DFT results

We ran HISS on an O vacancy in the interfacial region between Al2O3 and the Ga-terminated GaAs(001) substrate (0.1 Å into the amorphous Al2O3 from interface 2, the lower cation-terminated (001) face of GaAs against Al2O3, at a site bonded to 1 Al + 2 Ga) (remark: one site in one model; shallow levels aren't counted; a lower structure may be missing) and found that its lowest-energy charge state with the Fermi level at the GaAs valence band edge is 2 e and its favored charge state under n-type-limit conditions, E_F = E_C of GaAs is 0.00 e.